Computed values

When a neutral Bi-on-Fe antisite in FeBiO4 in Cmmm (24-atom cell, from the pure elements) is calculated with hybrid DFT (HSE06) (remark: doubtful: it includes the strain energy of another functional's geometry), the formation energy is 2.7 eV.

We ran DFT (r2SCAN) on oxygen substituting for nitrogen (ON) (next to 4 In and 2 Sc) in yttrium scandium indium nitride YSc4In3N8 in P2/m (1 in 16) and found that its lattice parameter a is 7.943 Å, its unit-cell edge length b is 3.275 Å, its cell parameter along the c axis is 8.029 Å, its ⟨d⟩ from the doped site to its 6 NNs is 2.359 Å and its change in average atomic volume is -0.065 %.

We ran DFT-LDA on neutral interstitial aluminum (Al_i) in AlCsF4H4O2 in C2/c (24-atom cell, from the pure elements) (remark: doubtful: it includes the strain energy of another functional's geometry) and found that its formation energy is 1.5 eV.

We ran hybrid DFT (HSE06) on intermetallic AuCu2Zn in Pmm2 and found that its DOS within ~0.2 eV of EF is 0.241 states/eV per atom and its mean Fermi speed is 11.66 10⁵ m/s.

We ran DFT (r2SCAN) on the neutral iridium vacancy (VIr) in intermetallic Hf2IrAl3 in R-3m (24-atom cell, from the pure elements) and found that its formation energy is 3.8 eV.

We ran optB88-vdW on arsenic substituting for antimony (AsSb) (site 1 of 3) in SbTe in P-3m1 (1 in 24) (remark: doubtful: it includes the strain energy of another functional's geometry) and found that its substitution energy is 0.4 eV.

We ran DFT (r2SCAN) on Ba3Cu2IrRh3Sn6 in F222 and found that its E_f is -0.5 eV/atom.

We ran DFT (r2SCAN) on the neutral arsenic vacancy (VAs) (site 2 of 4) in Al3As4In3Sb2 in Cm (36-atom cell, from the pure elements) (remark: doubtful) and found that its formation energy is 3.0 eV.

We ran PET-OMAD-S (machine-learned potential) on the yttrium zirconium nitride YZr4N4 in I4/m and found that its E_f is -1.8 eV/atom.

We ran DFT (r2SCAN) on tantalum substituting for calcium (TaCa) in calcium platinum germanide CaPtGe in P213 (1 in 8) and found that its DOS within ~0.4 eV of EF is 0.384 states/eV per atom.

When mercury substituting for copper (HgCu) in Cu2GeMgTe4 in I-42m (1 in 10) is calculated with r²SCAN+SOC (remark: doubtful: it includes the strain energy of another functional's geometry), the substitution energy is 0.4 eV.

We ran DFT (PBEsol) on a (100) film of cerium copper silicide CeCu2Si2 (about 8 Å thick, with Y for the outermost Ce) and found that its mean NN distance is 2.465 Å, its thickness between the outermost atoms is 6.182 Å and its minimum distance d_min from a substitution site to any atom in the rest of the slab is 2.979 Å.

We ran HSEsol on a (1 0 0) slab of barium tin germanide BaSn2Ge2 in I4/mmm (4.9 Å film) and found that its theoretical energy band gap is 0.0 eV.

When neutral aluminum on the nickel site (AlNi) in intermetallic NiAl5 in I4/mcm (48-atom cell, Ni-rich) is calculated with DFT (PBEsol) (remark: doubtful), the formation energy is 3.1 eV.

When a (100) film of manganese aluminum silicide Mn2AlSi (about 8 Å thick (on the ordered crystal's own axes)) is calculated with DFT-LDA, the DOS within ~0.2 eV of EF is 0.826 states/eV per atom, the spin polarization near EF is -15.94 % and the maximum spin magnetic moment on a single atom is 2.399 μB.

We ran PET-OMat-S (machine-learned potential) on a (0 0 1)-oriented intermetallic CrIr2 surface in Cmcm (8.5 Å film) and found that its surface energy is 2.4 J/m^2.